Calculated properties

DFT-r2SCAN predicts that the lithium interstitial in cubic WN (Pm$\bar{3}$m) (remark: not checked against measurements) has an impurity formation energy of Li with μ_Li = E$_{bulk}$(Li) of -1.85 eV.

DFT-r2SCAN gives an O atom (bonded to 3 In and 1 Zn; 2.77 Å from the defect) at interstitial H (charge +1; as a hydroxyl; nearest metals In at 2.6 Å, In at 2.6 Å, In at 2.8 Å, Ga at 3.3 Å and In at 3.3 Å) in amorphous InGaZnO$_4$ (a-InGaZnO$_4$) (remark: such values missed their lab check; a learned potential made the glass) a ¹⁷O NMR quadrupolar coupling parameter C_Q of 2.50 MHz and a η$_Q$ of 0.58.

rev-vdW-DF2 predicts that an adlayer of CH3CH(CH3)O on Si/Ti-terminated Ti5Si3(0001) (1.44 nm² cell) (remark: not checked against measurements) has a mean formation energy per adsorbate at 2.1 per nm², referenced to CH$_4$(g), H$_2$O(g) and H$_2$(g) of -0.63 eV.

DFT-r2SCAN predicts that a Zn atom (bonded to 5 O; 3.15 Å from the defect) at an O vacancy holding one H (charge -1; as H on metal; the missing O was bonded to 1 In, 1 Ga and 1 Zn; nearest metals Ga at 2.0 Å, In at 2.1 Å, Zn at 2.4 Å, In at 3.2 Å and Zn at 3.5 Å) in amorphous In-Ga-Zn-O (In:Ga:Zn = 1:1:4) (remark: such values missed their lab check; a learned potential made the glass; it may ionize in a larger cell; metals trap two of the electrons, and in HSE06 such forms are almost never as stable as charge +1) has a nuclear quadrupole coupling constant C_Q of ⁶⁷Zn of -9.0 MHz and a η$_Q$ of 0.89.

r²SCAN+rVV10 predicts that Y-doped, O-deficient tetragonal Hf$_{0.5}$Zr$_{0.5}$O$_2$ (P42/nmc) with Y on 12.5% of cation sites and compensating vacancies on 3.12% of O sites (epitaxially strained to the (111) plane of the polar phase at 0% biaxial strain, in its own lowest-energy orientation, single Hf$_{14}$Zr$_{14}$Y$_4$O$_{62}$ SQS) (remark: the tetragonal cell is distorted, and is tetragonal only on average) has a mean Born effective charge on Y atoms of 3.97 e, a mean Born effective charge on Hf atoms of 5.17 e, a mean Born effective charge on Zr atoms of 5.33 e and a mean Born effective charge on O atoms of -2.63 e.

ωB97M-V//ωB97X-D3(BJ) gives gaseous SiMe(nBu) (name: butyl(methyl)silicon) (remark: not checked against measurements) an adiabatic IP of 7.17 eV.

r²SCAN ΔSCF on r²SCAN+rVV10 geometries gives a C atom (in C2H8NSi; bonded to 3 H and C) of the adsorbed product of the step O-SiH2(NEt2)* → O-SiH2(NHEt)* + CH2=CH2 (earlier: SiH2(NEt2)2 binds at O-H and loses NEt2 as HNEt2) on α-cristobalite SiO$_2$(101) with 4.9 Q³ silanols/nm² (θ = 0.61 nm⁻²) (remark: its lab check passed, but had no case like this; the product may have lower forms) a C 1s BE (vs. E$_{vac}$ of the adsorbate-free surface, one-point calibration to experiment) of 290.48 eV.

rev-vdW-DF2 gives breakdown of W(C$_2$H$_5$)F$_4$ already adsorbed on tungsten (110) into WF$_4$* and C$_2$H$_5$* a transition-state W–C bond length for the bond being broken of 2.69 Å, a magnitude of the imaginary vibrational wavenumber at the saddle point, slab kept rigid of 46 1/cm, a transition-state net Bader charge of the adsorbate of -1.43 e and a change in forward activation energy on including zero-point energy of -0.03 eV.

DFT-r2SCAN gives the arsenic interstitial in monoclinic Al$_7$BN$_8$ (Cm) (ordered alloy) a Bader charge of the As atom in charge state +3 of 1.40 e, a Bader charge of the As atom in charge state +2 of 0.93 e, a Bader charge of the As atom in charge state +1 of 0.62 e, a Bader charge of the As atom in charge state 0 of -0.07 e, a Bader charge of the As atom in charge state -1 of -0.61 e and a Bader charge of the As atom in charge state -2 of -0.93 e.

ωB97M-V//ωB97X-D3(BJ) predicts that the gas-phase dissociation Hf(MeCp)2(OMe)⁺ → Hf(MeCp)(OMe) + MeCp⁺ (remark: not checked against measurements; spin-contaminated; a ground state's spin is unsure) has an energy change on dissociation at 0 K of 7.08 eV.

ωB97M-V/SMD//B3LYP-D4 gives aqueous-phase scission of the germanium–tin bond in GeH$_2$(OH)-SnH$_3$ (a molecular model for GeSn) by the OH⁻ ion (microsolvated by 3 additional H2O, c(etchant) = 1 mol/L, direct path without an adduct) (remark: this method missed its lab check; the change with temperature is unreliable) an overall free-energy barrier ΔG‡ (80 °C, largest climb from the reactants or any earlier minimum) of 87.8 kJ mol⁻¹ and a log10 k (Eyring, per bond, k in s⁻¹, 80 °C, 1 M etchant) of -0.1.

HSE06 on r²SCAN geometries predicts that an O atom (neighbours In at 2.10 Å (which has 6 O), Zn at 2.11 Å (5 O), In at 2.12 Å (6 O), In at 2.23 Å (4 O); 2.9 Å from the defect) at an O vacancy (charge +1; the missing O was bonded to 2 In and 1 Zn; nearest metals Zn at 2.0 Å, In at 2.0 Å, In at 2.0 Å, In at 3.6 Å and Zn at 3.6 Å) in amorphous In-Zn oxide (In:Zn = 2:1) (remark: a learned potential made the glass; the structure isn't a minimum in HSE06; it may ionize in a larger cell; this form is never the stable one in HSE06) has an atomic s spin population ρ$_s$ in the PAW sphere of 0.009 electrons and a p-projected spin density integrated over the atomic PAW sphere of 0.064 electrons.

RPBE gives Cu/Ir(111) (single adatom) (no reaction with the surface) (remark: the same calculation in r2SCAN+rVV10 missed its lab check) an E$_b$ = E$_{slab}$ + E$_{atom}$ − E$_{slab}$+atom of 2.75 eV.

DFT-r2SCAN predicts that an O atom (bonded to 2 In, 1 Ga and 1 Zn; 3.82 Å from the defect) at an O vacancy holding one H (charge -1; as H on metal; the missing O was bonded to 3 In; nearest metals In at 2.1 Å, In at 2.1 Å, In at 2.2 Å, Ga at 3.3 Å and In at 3.3 Å) in amorphous In-Ga-Zn oxide (In:Ga:Zn = 2:1:2) (remark: not checked against measurements; a learned potential made the glass; metals trap two of the electrons, and in HSE06 such forms are almost never as stable as charge +1; without the cell's charged background, about 0.2 eV higher per unit of positive charge; with the core hole its sign may differ) has an initial-state O 1s core-level shift (CLS) from the mean O binding energy in the defect-free film of 0.41 eV and an initial-state contribution to the O 1s binding energy shift, referenced to the same atom with no defect present of 0.22 eV.

RPBE predicts that cubic TaN (Fm$\bar{3}$m) (pure shear stress on the (110) plane in the [1$\bar{1}$0] direction) (remark: in r2SCAN the structure is unstable, or nearly so, even before it's strained) has a Cauchy shear stress at 17.5% shear strain of 18.7 GPa and a Cauchy shear stress at 21% shear strain of 17.1 GPa.

DFT-r2SCAN predicts that the phosphorus interstitial in B-Ta$_2$O$_5$ (C2/c) has a Bader charge of the P atom in charge state +5 of 3.86 e, a Bader charge of the P atom in charge state +3 of 2.61 e, a Bader charge of the P atom in charge state -1 of 0.19 e and a Bader charge of the P atom in charge state -3 of -0.88 e.

optB88-vdW//rev-vdW-DF2 gives orthorhombic RhSi (Pnma) (remark: not checked against measurements) a Gibbs formation energy at 200 °C, harmonic phonons of -0.715 eV atom⁻¹, a Gibbs formation energy at 300 °C, harmonic phonons of -0.715 eV atom⁻¹ and a Gibbs formation energy at 400 °C, harmonic phonons of -0.715 eV atom⁻¹.

r²SCAN-D4/SMD//B3LYP-D4 predicts that the aqueous oxidation of the Si-H bond of Si(GeH3)F2-H (a cluster model of SiGe) by H2O2 (3 further explicit waters, etchant at 1 mol/L, multistep oxidation) (remark: this method missed its lab check) has a Gibbs free energy of the reactant complex relative to the separated reactants at 25 °C of 24.8 kJ mol⁻¹, a ΔG$_{TS1}$ referenced to the separate reactants (Si–O bond making and H transfer, T = 25 °C) of 24.6 kJ mol⁻¹, a free energy ΔG of the reaction intermediate referenced to infinitely separated reactants (adduct, 25 °C) of 21.0 kJ mol⁻¹, a second transition-state free energy at 25 °C for oxygen–hydrogen bond formation with hydrogen transfer and cleavage of the Si–H and O–O bonds, referenced to infinitely separated reactants of 31.8 kJ mol⁻¹ and a G$_{rel}$ of the product complex (25 °C, reference: infinitely separated reactants) of -441.8 kJ mol⁻¹.

PBE0-D3(BJ)//ωB97X-D3(BJ) predicts that the gas-phase dissociative ionization e⁻ + SiMe(OH) → Si(OH) + CH3⁺ + 2 e⁻ (remark: not checked against measurements) has a thermochemical threshold at 0 K of 13.06 eV.

r²SCAN+rVV10 on rescaled PBEsol geometries gives the (4 3 $\bar{1}$) facet of cubic AlNi (Pm$\bar{3}$m) (vicinal to (110), no surface reconstruction) (remark: not checked against measurements) a surface formation energy of 2.24 J/m².

DFT (LDA) predicts that anatase-phase TiO$_2$ in which 4 Sc and 4 Ta replace Ti atoms in a cell of 8 formula units (most stable ordering identified (P2/c), optimized at zero stress, undistorted anatase axes labeled so that a ≤ b) (remark: not checked against measurements) has a unit-cell dimension a of 3.890 Å, a b lattice parameter of 3.890 Å, a lattice parameter c of 10.143 Å, a volume per formula unit of 38.37 Å^3 and a maximum deviation of the cell angles from 90° of 0.5 degrees.

scalar-relativistic PBE0 predicts that an isolated neutral Ge–Re atom pair (lowest electronic state found, relative to the separated-atom limit) (remark: not checked against measurements; lacks spin-orbit coupling, which matters here) has an interaction energy ΔE$_{int}$ at 1.6 Å of 9.845 eV, an interaction energy ΔE$_{int}$ at 1.8 Å of 1.411 eV, an interaction energy ΔE$_{int}$ at 2 Å of -1.891 eV and an interaction energy ΔE$_{int}$ at 2.2 Å of -2.844 eV.

r²SCAN-D4//ωB97X-D3(BJ) gives the gas-phase dissociative electron attachment e⁻ + ZrCl(NMe2) → ZrCl + NMe2⁻ (remark: not checked against measurements; a ground state's spin is unsure) a thermochemical threshold at 0 K of 3.43 eV.

rev-vdW-DF2 gives Al(CH3CH(CH3)O)(N(CH3)2)2 adsorbed on Al-terminated Al3Ti(110) (remark: this method missed its lab check) an energy of adsorption (negative = exothermic) of -3.02 eV and a formation energy relative to Al(s), CH$_4$(g), H$_2$O(g), NH$_3$(g) and H$_2$(g) of 1.66 eV.

LAK on r²SCAN geometries gives an In atom (bonded to 6 O at 2.06 to 2.34 Å) in amorphous InGaO_x (In/Ga = 3/1) (quenched structure 4, no defects) (remark: such values missed their lab check, which had only other elements; a learned potential made the glass) a ¹¹⁵In quadrupolar coupling constant C_Q of -138 MHz.

r²SCAN+rVV10 predicts that a Cl atom (in ClH2Si; bonded to Si; accepting an H bond from O) of the adsorbed product of the step O-H* + SiH2Cl2 → O-SiH2Cl* + HCl on hydroxylated α-Al$_2$O$_3$(0001) surface with 15.3 bridging OH groups per nm² (θ = 0.73 nm⁻²) (remark: the product may have lower forms) has a Cl-Si bond distance of 2.09 Å, a length of the hydrogen bond accepted from oxygen, measured between H and the acceptor of 2.34 Å and a height above the topmost non-hydrogen atom of the adsorbate-free surface of 2.8 Å.

scalar-relativistic PBE0 predicts that an isolated neutral Y–La atom pair (lowest electronic state found, relative to the separated-atom limit) (remark: not checked against measurements) has an interaction energy ΔE$_{int}$ at 0.35 Å of 8407.6 eV, an interaction energy ΔE$_{int}$ at 0.4 Å of 5763.2 eV, an interaction energy ΔE$_{int}$ at 0.45 Å of 4132.2 eV, an interaction energy ΔE$_{int}$ at 0.5 Å of 3062.2 eV, an interaction energy ΔE$_{int}$ at 0.6 Å of 1756.8 eV and an interaction energy ΔE$_{int}$ at 0.7 Å of 1023.2 eV.

r²SCAN+rVV10 predicts that a short-circuited SrNbO$_3$/PbTiO$_3$/SrNbO$_3$ (001) capacitor with a tetragonal P4mm film and SrO-terminated electrodes (17 cation planes thick, ending in TiO2, cubic perovskite SrNbO3 strained to fit the film, abrupt single-domain model, at the interface that the polarization points away from) (remark: not checked against measurements) has a surface density of contacts between the film's Ti and the electrode's O of 6.6 per nm², a shortest contact distance between film Ti and electrode O atoms of 2.46 Å, an average Ti(film)–O(electrode) contact distance of 2.46 Å, a surface density of contacts between the film's O and the electrode's Sr of 26.6 per nm², a shortest contact distance between film O and electrode Sr atoms of 2.50 Å and an average O(film)–Sr(electrode) contact distance of 2.50 Å.

HSE06 on r²SCAN geometries gives a Ga atom (with a share of the trapped electrons; neighbours O at 1.92, 1.92, 1.96 and 2.02 Å; nearest metal Ga at 2.65 Å; 2.22 Å from the defect) at an O vacancy holding one H (charge -1; as H on metal; the missing O was bonded to 1 In and 2 Ga; nearest metals Ga at 2.0 Å, In at 2.1 Å, Ga at 2.2 Å, Ga at 2.6 Å and Ga at 3.4 Å) in amorphous In-Ga-Zn-O (In:Ga:Zn = 2:3:1) (remark: such values missed their lab check; a learned potential made the glass; it may ionize in a larger cell; metals trap two of the electrons, and in HSE06 such forms are almost never as stable as charge +1) a ⁷¹Ga C_Q of 17.1 MHz and a η$_Q$ of 0.22.

scalar-relativistic PBE0 predicts that an isolated pair of neutral Ge and Cd atoms (lowest electronic state found, spin-unrestricted) (remark: the basis may hold a barely bound electron too tightly; unlike r2SCAN's) has a number of unpaired electrons (n$_α$ − n$_β$) at r = 0.35 Å of 2.

DFT-PBEsol gives hexagonal PbZr$_2$C (P6$_3$/mmc) (cell and coordinates from the r²SCAN meta-GGA) a specific Sharvin conductance, (0001) plane of 0.277 ×10¹⁵ S/m², a specific Sharvin conductance, (10$\bar{1}$0) plane of 0.610 ×10¹⁵ S/m², a specific Sharvin conductance, (11$\bar{2}$0) plane of 0.606 ×10¹⁵ S/m² and a specific Sharvin conductance, (10$\bar{1}$1) plane of 0.605 ×10¹⁵ S/m².

r²SCAN+rVV10//rev-vdW-DF2 gives CHNH_ads → CNH_ads + H_ads on silicon-terminated TiSi$_2$(111) with the C54 structure (remark: the same calculation in rev-vdW-DF2 missed its lab check) an activation barrier relative to the adsorbed reactant of 1.61 eV.